Computed values

[DFT-PBEsol] S6TaV2, sheet: magnetization M = 0.15 μB/atom
[DFT-r2SCAN] O6RuSr2Zr in I4/m: magnetization M = 0.20 μB/atom
[DFT-PBEsol] rutile molybdenum dioxide, (100) slab, 6.9 Å thick: magnetization M = 0.08 μB/atom
[DFT-PBE] FeNi in P-6m2, (11-20) slab, 3.7 Å thick: magnetization M = 1.90 μB/atom
[BLYP] half-Heusler MnPtSb, (110) slab, 8.8 Å thick: magnetization M = 1.34 μB/atom
[r²SCAN+rVV10] Cl6FeTi in R3: magnetization M = 0.50 μB/atom
[DFT-PBEsol] TiVO4 in Cmmm, (100) surface, 9.6 Å film: magnetization M = 0.16 μB/atom
[DFT (LDA)] AgP2Se6V in C2, sheet, 1 layer thick: magnetization M = 0.20 μB/atom